First-principles data

| formula | space group | case | method | remark | result |
|---|---|---|---|---|---|
| diamond (C) | - | substitutional Se dopant | r²SCAN with HSE06 band edges | - | emission bandwidth at 300 K for hole capture by a center of charge +1 0.59 eV |
| CaGa2O4 | #33 | antisite Ca on the Ga sublattice, Wyck. 4a, frac. coords. 0.15 0.24 0.35 | r²SCAN with HSE06 band edges | - | spectral width of the emission at T = 300 K (e⁻ capture, initial q = 0) 0.74 eV |
| Mg2Cd2TeSe3 | #5 | Li on the Cd site | r²SCAN+rVV10 with HSE06 band edges | further charges may be stable | spectral width of the emission at T = 300 K (e⁻ capture, initial q = 0) 0.41 eV |
| wolframite InNbO4 | - | F on the O site, at (x, y, z) = (0.24, 0.12, 0.6), Wyckoff 4g | HSE06 hybrid DFT | further charges may be stable | emission bandwidth at 300 K for hole capture by a center of charge 0 0.69 eV |